Computed values

According to HSE06 defect energies in mass action, the 4H polytype of SiC containing 10^20.5 Al dopant atoms/cm³ after 2200 °C growth in a 10^−4 bar hydrogen ambient with anion share 1 followed by annealing at 1675 °C (remark: hydrogen from H2 or its compound with the anion, whichever gives it the lower chemical potential) has a base-10 logarithm of the hole concentration per cm³ of 19.75, a log10 dopant solubility [cm^-3] of 20.30 and a supersaturation expressed as a chemical potential difference of 0.206 eV.